Simulation summary

Crystal & Space group & Method & Result \\
\hline
KLiNpBr5 & C2/c, No. 15 & r²SCAN+U & K 3p electron count per atom (filled states) 6.0; band center ε_3p − E_VBM of occupied K states -13.24 eV; Np 6d electron count per atom (filled states) 1.7; Np 5f electron count per atom (filled states) 4.2; band center ε_5f − E_VBM of occupied Np states -0.43 eV; Br 4p electron count per atom (filled states) 5.5 \\
LaMn2C3 & Cmcm & r2SCAN meta-GGA & C 2p electron count per atom (filled states) 3.2; barycentre of the filled part of the C 2p band referenced to the Fermi energy -4.54 eV \\
C14H18N4 & Pc, No. 7 & r²SCAN+rVV10 & C 2p electron count per atom (filled states) 2.8; band center ε_2p − E_VBM of occupied C states -5.77 eV; H 1s electron count per atom (filled states) 0.7; band center ε_1s − E_VBM of occupied H states -6.26 eV; N 2p electron count per atom (filled states) 3.2; band center ε_2p − E_VBM of occupied N states -5.00 eV \\
PtGaAl & F-43m & r2SCAN meta-GGA & Al 3p electron count per atom (filled states) 1.9; barycentre of the filled part of the Al 3p band referenced to the Fermi energy -4.13 eV \\
ScHfIrPt & F-43m, No. 216 & r2SCAN meta-GGA & Pt 5d electron count per atom (filled states) 8.9; barycentre of the filled part of the Pt 5d band referenced to the Fermi energy -4.21 eV \\
huntite-type HoAl3(BO3)4 & - & r2SCAN meta-GGA & Ho 5d electron count per atom (filled states) 1.1; band center ε_5d − E_VBM of occupied Ho states -3.15 eV; Al 3p electron count per atom (filled states) 0.7; band center ε_3p − E_VBM of occupied Al states -4.46 eV; B 2p electron count per atom (filled states) 1.0; band center ε_2p − E_VBM of occupied B states -4.72 eV \\
LiGaGe & P63mc, No. 186 & r2SCAN meta-GGA & Ge 4p electron count per atom (filled states) 3.1; barycentre of the filled part of the Ge 4p band referenced to the Fermi energy -3.83 eV \\
Ca2Pd4AlSn3 & P-4m2 & r2SCAN meta-GGA & Pd 4d electron count per atom (filled states) 9.4; barycentre of the filled part of the Pd 4d band referenced to the Fermi energy -3.43 eV; Al 3p electron count per atom (filled states) 2.3; barycentre of the filled part of the Al 3p band referenced to the Fermi energy -2.95 eV; Sn 5s electron count per atom (filled states) 1.5; barycentre of the filled part of the Sn 5s band referenced to the Fermi energy -7.71 eV \\
YRh3O6 & Cmmm & r2SCAN meta-GGA & Y 4d electron count per atom (filled states) 1.1; barycentre of the filled part of the Y 4d band referenced to the Fermi energy -4.71 eV; Rh 4d electron count per atom (filled states) 7.3; barycentre of the filled part of the Rh 4d band referenced to the Fermi energy -2.47 eV; O 2p electron count per atom (filled states) 4.9; barycentre of the filled part of the O 2p band referenced to the Fermi energy -4.45 eV \\
NiGaGe & F-43m & r2SCAN meta-GGA & Ge 4s electron count per atom (filled states) 1.3; barycentre of the filled part of the Ge 4s band referenced to the Fermi energy -8.94 eV; Ge 4p electron count per atom (filled states) 2.8; barycentre of the filled part of the Ge 4p band referenced to the Fermi energy -3.95 eV \\
La4SnPS2 & P2/m, No. 10 & r²SCAN+rVV10 & La 5d electron count per atom (filled states) 2.0; La 4f electron count per atom (filled states) 0.2; barycentre of the filled part of the La 4f band referenced to the Fermi energy -2.06 eV; Sn 5s electron count per atom (filled states) 1.3; barycentre of the filled part of the Sn 5s band referenced to the Fermi energy -6.79 eV; Sn 5p electron count per atom (filled states) 2.9 \\
Y3Ni3Ga8 & C2/m, No. 12 & r2SCAN meta-GGA & Ga 4p electron count per atom (filled states) 2.2; barycentre of the filled part of the Ga 4p band referenced to the Fermi energy -3.43 eV \\
Y2RhB10 & Pbam, No. 55 & r2SCAN meta-GGA & Y 4d electron count per atom (filled states) 1.7; barycentre of the filled part of the Y 4d band referenced to the Fermi energy -4.18 eV; Rh 4d electron count per atom (filled states) 8.0; barycentre of the filled part of the Rh 4d band referenced to the Fermi energy -3.64 eV; B 2p electron count per atom (filled states) 2.5; barycentre of the filled part of the B 2p band referenced to the Fermi energy -5.24 eV \\
Tl6RuO6 & R-3, No. 148 & r2SCAN meta-GGA & O 2p electron count per atom (filled states) 4.8; barycentre of the filled part of the O 2p band referenced to the Fermi energy -3.16 eV \\
Mn4Rh2As3 & Amm2, No. 38 & r2SCAN meta-GGA & Mn 3d electron count per atom (filled states) 5.5; barycentre of the filled part of the Mn 3d band referenced to the Fermi energy -3.30 eV; Rh 4d electron count per atom (filled states) 8.4; barycentre of the filled part of the Rh 4d band referenced to the Fermi energy -2.90 eV; As 4s electron count per atom (filled states) 1.6; barycentre of the filled part of the As 4s band referenced to the Fermi energy -12.46 eV \\
LaScPd2Sn2 & P-3m1 & r2SCAN meta-GGA & La 5d electron count per atom (filled states) 2.0; barycentre of the filled part of the La 5d band referenced to the Fermi energy -2.00 eV; La 4f electron count per atom (filled states) 0.1; barycentre of the filled part of the La 4f band referenced to the Fermi energy -1.37 eV; Sc 3d electron count per atom (filled states) 1.7; barycentre of the filled part of the Sc 3d band referenced to the Fermi energy -2.05 eV \\
Cs2Pu2O7 & C2/m, No. 12 & r²SCAN+U & Cs 5p electron count per atom (filled states) 5.9; band center ε_5p − E_VBM of occupied Cs states -7.29 eV; Pu 6d electron count per atom (filled states) 1.6; band center ε_6d − E_VBM of occupied Pu states -3.61 eV; Pu 5f electron count per atom (filled states) 4.7; band center ε_5f − E_VBM of occupied Pu states -2.16 eV \\
SmSbO4 & P21/c & r2SCAN meta-GGA & O 2p electron count per atom (filled states) 5.0; band center ε_2p − E_VBM of occupied O states -1.86 eV \\
Sr2Fe2Ge2N & C2/m, No. 12 & r2SCAN meta-GGA & Fe 3d electron count per atom (filled states) 6.6; barycentre of the filled part of the Fe 3d band referenced to the Fermi energy -2.98 eV; Ge 4s electron count per atom (filled states) 1.6; barycentre of the filled part of the Ge 4s band referenced to the Fermi energy -8.49 eV; Ge 4p electron count per atom (filled states) 3.6; barycentre of the filled part of the Ge 4p band referenced to the Fermi energy -2.22 eV \\
Li3Ce2PaS6 & C2/m & r2SCAN meta-GGA & Ce 5d electron count per atom (filled states) 1.8; Ce 4f electron count per atom (filled states) 1.3; barycentre of the filled part of the Ce 4f band referenced to the Fermi energy -0.86 eV; Pa 6d electron count per atom (filled states) 2.4; Pa 5f electron count per atom (filled states) 1.9; barycentre of the filled part of the Pa 5f band referenced to the Fermi energy -1.56 eV \\
Ba2IrGa7 & P-4m2, No. 115 & r2SCAN meta-GGA & Ba 5p electron count per atom (filled states) 5.9; barycentre of the filled part of the Ba 5p band referenced to the Fermi energy -13.50 eV; Ir 5d electron count per atom (filled states) 8.3; barycentre of the filled part of the Ir 5d band referenced to the Fermi energy -2.17 eV; Ga 4s electron count per atom (filled states) 1.1; barycentre of the filled part of the Ga 4s band referenced to the Fermi energy -6.50 eV \\
Sr2LaIr & P3m1, No. 156 & r2SCAN meta-GGA & La 5d electron count per atom (filled states) 2.2; barycentre of the filled part of the La 5d band referenced to the Fermi energy -2.19 eV; La 4f electron count per atom (filled states) 0.2; barycentre of the filled part of the La 4f band referenced to the Fermi energy -2.16 eV; Ir 5d electron count per atom (filled states) 8.3; barycentre of the filled part of the Ir 5d band referenced to the Fermi energy -2.28 eV \\
Y4Ni2GaGe4 & C2/m, No. 12 & r2SCAN meta-GGA & Y 4d electron count per atom (filled states) 2.1; barycentre of the filled part of the Y 4d band referenced to the Fermi energy -2.51 eV; Ni 3d electron count per atom (filled states) 8.9; barycentre of the filled part of the Ni 3d band referenced to the Fermi energy -1.99 eV; Ga 4s electron count per atom (filled states) 1.2; barycentre of the filled part of the Ga 4s band referenced to the Fermi energy -6.33 eV \\
(SCl3)(AsF6) & P212121, No. 19 & r²SCAN+rVV10 & Cl 3p electron count per atom (filled states) 4.9; band center ε_3p − E_VBM of occupied Cl states -1.79 eV; F 2p electron count per atom (filled states) 5.6; band center ε_2p − E_VBM of occupied F states -2.30 eV \\
CaFeSn2O6 & P42/nmc, No. 137 & r²SCAN+U & Fe 3d electron count per atom (filled states) 6.1; band center ε_3d − E_VBM of occupied Fe states -3.48 eV; Sn 5s electron count per atom (filled states) 0.6; band center ε_5s − E_VBM of occupied Sn states -8.00 eV; Sn 5p electron count per atom (filled states) 0.9; band center ε_5p − E_VBM of occupied Sn states -5.38 eV \\
Cs2PbUS4 & P2/m, No. 10 & r²SCAN+rVV10 & U 5f electron count per atom (filled states) 2.9; band center ε_5f − E_VBM of occupied U states -0.90 eV; S 3p electron count per atom (filled states) 4.8; band center ε_3p − E_VBM of occupied S states -2.73 eV \\
HfCu6Al & Pmm2 & r2SCAN meta-GGA & Hf 5d electron count per atom (filled states) 3.4; barycentre of the filled part of the Hf 5d band referenced to the Fermi energy -3.07 eV; Cu 3d electron count per atom (filled states) 9.7; barycentre of the filled part of the Cu 3d band referenced to the Fermi energy -3.65 eV; Al 3p electron count per atom (filled states) 2.8; barycentre of the filled part of the Al 3p band referenced to the Fermi energy -4.08 eV \\
EuLuSi4N7 & P63mc, No. 186 & r2SCAN meta-GGA & Eu 5d electron count per atom (filled states) 0.9; band center ε_5d − E_VBM of occupied Eu states -4.83 eV; Eu 4f electron count per atom (filled states) 7.0; band center ε_4f − E_VBM of occupied Eu states -0.16 eV; Lu 5d electron count per atom (filled states) 1.3; band center ε_5d − E_VBM of occupied Lu states -5.74 eV \\
Sr2NiGa7 & P-4m2 & r2SCAN meta-GGA & Ni 3d electron count per atom (filled states) 8.9; barycentre of the filled part of the Ni 3d band referenced to the Fermi energy -1.41 eV; Ga 4s electron count per atom (filled states) 1.1; barycentre of the filled part of the Ga 4s band referenced to the Fermi energy -6.66 eV; Ga 4p electron count per atom (filled states) 2.3; barycentre of the filled part of the Ga 4p band referenced to the Fermi energy -3.23 eV \\
Ca2Pd5InAl2 & P4/mbm, No. 127 & r2SCAN meta-GGA & Pd 4d electron count per atom (filled states) 9.5; barycentre of the filled part of the Pd 4d band referenced to the Fermi energy -3.48 eV; In 5s electron count per atom (filled states) 1.2; barycentre of the filled part of the In 5s band referenced to the Fermi energy -6.11 eV; In 5p electron count per atom (filled states) 2.4; barycentre of the filled part of the In 5p band referenced to the Fermi energy -2.82 eV \\
La6AgGa5 & Immm, No. 71 & r2SCAN meta-GGA & La 5d electron count per atom (filled states) 2.2; barycentre of the filled part of the La 5d band referenced to the Fermi energy -1.85 eV; La 4f electron count per atom (filled states) 0.2; barycentre of the filled part of the La 4f band referenced to the Fermi energy -1.01 eV; Ag 4d electron count per atom (filled states) 9.7; barycentre of the filled part of the Ag 4d band referenced to the Fermi energy -4.85 eV \\
C14H22Cu3O16S2 & P-1 & r²SCAN+rVV10 & Cu 3d electron count per atom (filled states) 9.2; band center ε_3d − E_VBM of occupied Cu states -2.09 eV; H 1s electron count per atom (filled states) 0.5; band center ε_1s − E_VBM of occupied H states -6.49 eV; C 2p electron count per atom (filled states) 2.7; band center ε_2p − E_VBM of occupied C states -5.24 eV \\